Calculated properties

CoSnF6 (R-3, rhombohedral) was studied in r2SCAN+U, where its magnetic moment per atom equals 0.00 μB/atom.
Y7ScO12 (I212121, orthorhombic) was studied in r²SCAN, where its formation enthalpy equals -3.86 eV/atom.